According to r2SCAN+rVV10, CsK3S4 [P-3m1] has a density of 2.45 g/cm³, an energy above competing phases of 11 meV/atom and a cohesive energy of 3.10 eV/atom.

According to PBE, the Br–Si–O–Si(NH)(O)–Br dimer structure under +2% strain has a strain and crowding energy of 0.90 eV per dimer and an ionisation energy of 5.49 eV.

At the r2SCAN level, a (001)-oriented surface of barium palladium antimonide Ba2Pd6Sb [C2/m, monoclinic] (alt. termination) shows a surface energy of 0.82 J/m2.

According to r2SCAN, the thorium tungsten nitride Th3WN6 [P1, triclinic] has a density of 10.73 g/cm³, an energy above competing phases of 288 meV/atom and a cohesive energy of 6.82 eV/atom.

At the r2SCAN+D4 level, ThSiN [R-3m] shows a density of 7.93 g/cm³ and an energy above competing phases of -42 meV/atom.

At the r2SCAN level, the gallium rhodium fluoride GaRhF6 [R-3, rhombohedral] shows a formation energy of -2.33 eV/atom.

According to r2SCAN, the (10-10) surface of Ra2Pt2H [P-6m2] has a surface energy of 0.51 J/m2.

At the r2SCAN+U level, the bismuth cobalt gallium oxide Bi2Co2Ga2O9 [Pbam, orthorhombic] shows a magnetic moment of 0.00 μB/atom.

According to our DFT code (PBEsol), MoS2: monolayer MoS2 with 2 O and 2 H added, and 2 S removed, structure db6fb6 has an energy from the start of -1.69 eV.

According to r2SCAN, Sr3CuAl5 [P-62m] has a formation energy of -0.20 eV/atom.

According to ΔSCF r2SCAN, OV⁰ in 3C-SiC with cap Ge+Ge at (−0.5, −0.5, −1.5)% strain has a zero-phonon line of 1.163 eV.

According to VASP (PBEsol), aluminum-doped 4H-SiC with a doping concentration of 10^18.3 cm⁻³, grown at 2030 °C, an anion share of 1 and a hydrogen pressure of 10^−1 bar (remark: hydrogen from H2 or its compound with the anion, whichever gives it the lower chemical potential) has a log10 of the holes per cm³ of 17.67, an acceptor level of 0.160 eV, a log10 of the compensating charge per cm³ of 14.42 and a supersaturation of -1.52 eV.

According to PET-MAD, on a structure that it relaxed and DFT didn't, a NiAs-type IrSb(10-10) slab has an adsorption energy of O by a learned potential, which relaxed the structure of 1.52 eV, an adsorption energy of OH by a learned potential, which relaxed the structure of 0.38 eV and an adsorption energy of O less that of OH by a learned potential, which relaxed the structure of 1.14 eV.

According to r2SCAN, the potassium sodium magnesium hydride K2Na2Mg3H10 [I4/mmm, tetragonal] has a theoretical least direct gap of 4.41 eV.

At the HSE06+D3 level, ISY [R-3m, rhombohedral] shows a volume of 29.7 Å³/atom.

At the the study of a defect (r2SCAN+rVV10, against HSE06's band edges) level, interstitial H in Cd4SiTe6 [Cc] shows a defect's formation energy in mid-gap, under the growth that favours it of 1.24 eV and a formation energy of interstitial H⁺ at the valence-band top of 0.68 eV.

According to r2SCAN, the lanthanum platinum boride LaPt6B2 [C2/m, monoclinic] has a density of 15.41 g/cm³, a cohesive energy of 6.31 eV/atom and a states at Fermi level of 0.329 per eV per atom.

According to our DFT code (PBEsol), Si: the Si(001) surface with 2 Ge, 1 Si and 2 H added, structure 1361ee has an energy from the start of -0.39 eV.

At the r2SCAN level, the lanthanum antimonide La8Sb7 [Fm-3m, cubic] shows a volume of 37.0 Å³/atom.

According to r2SCAN, AuBe5-type ZrNi5 [F-43m] has a density of 8.70 g/cm³, an energy above competing phases of 0 meV/atom, a cohesive energy of 5.13 eV/atom and a states at Fermi level of 0.68 per eV per atom.

According to r2SCAN+rVV10, the magnesium aluminum telluride MgAl2Te4 [R-3m, rhombohedral] has a barrier to sliding of 1.48 meV/Å².

According to PBE, the H3CO–Si(NH)(O)–S–Si–H surface dimer under +1.5% strain has a strain and crowding energy of 0.78 eV per dimer and an ionisation energy of 4.28 eV.

According to r2SCAN, Cu: the Cu(111) surface with 1 Cu, 2 O and 1 S added, structure f76d63 has an energy from the start of -1.19 eV.

At the r2SCAN level, intermetallic LaTiTa5Mo3 [P4/nmm, tetragonal] shows a formation energy of -0.08 eV/atom.